| crystal | space group | system | observed | functional | energy of formation [eV per atom] |
|---|---|---|---|---|---|
| B2 Mg1 O6 Zr1 | R-3, rhombohedral | - | - | HSE06 | -2.92 |
| AgZnGaS3 | Cm | - | - | HSE06+D3 | -0.72 |
| Bi3 Sr5 | P63/mcm, hexagonal | - | - | r²SCAN | -1.09 |
| Al1 Fe4 Tc1 | P-1, triclinic | - | - | r²SCAN | -0.08 |
| Ag2 Sn1 Te3 | Cc, monoclinic | - | - | r2SCAN+rVV10 | -0.12 |
| Bi4As2Se3 | P-3m1 | - | - | r2SCAN+rVV10 | -0.24 |
| Sb31 Si17 Zn16 | C2, monoclinic | spin-restricted | - | HSEsol | -0.01 |
| scheelite-type calcium selenate | - | - | CaSeO4 (phase not stated): formation enthalpy -1112.1 kJ/mol (powder, 298 K, solution calorimetry) | HSE06 | -1.69 |
| Bi1 Li1 S2 | R-3m, rhombohedral | - | - | r2SCAN+rVV10 | -0.87 |
| ordered PtSe0.5S0.5 | P-4m2, tetragonal | - | - | r²SCAN | -0.45 |
| Cu2 Hg1 S2 Sn1 Te2 | P1, triclinic | - | - | r2SCAN+rVV10 | -0.25 |
| N1 Ni20 Si12 | P-31m, trigonal | spin-restricted | - | r²SCAN | -0.39 |
| Al2 O7 Si1 Sr2 | P21, monoclinic | - | Al2 O7 Si1 Sr2 (P-421m): formation enthalpy -941.83 kcal/mol, or -3.4035 eV/atom (298 K) | HSE06 | -3.17 |
| Ta3 W5 | Im-3m, cubic | - | - | r²SCAN | -0.10 |
| Cu2SiTe3 | Cc | - | - | r2SCAN+rVV10 | -0.09 |
| Cu4 Hf3 | I4/mmm, tetragonal | - | - | r²SCAN | -0.16 |
| GeSbSe | C2/m | - | - | r2SCAN+rVV10 | -0.10 |
| SnGeO4 | I41md | - | - | r²SCAN | -1.79 |
| Ga1 S2 | P-1, triclinic | - | - | HSE06+D3 | -0.56 |
| tin disulfide | P21/c, monoclinic | - | SnS2 (P-3m1): formation enthalpy -154 kJ/mol (298 K) | rev-vdW-DF2 | -0.32 |
| O9 Sc4 Sr3 | R3, rhombohedral | - | - | r²SCAN | -3.52 |
| Dy1 Ir2 Si2 | P4/nmm, tetragonal | - | - | r²SCAN | -1.16 |
| ordered Ba0.5Ca0.5S | P4/mmm, tetragonal | - | - | r²SCAN | -2.31 |
| Fe1 Ti63 | Fmm2, orthorhombic | - | - | PBEsol | 0.02 |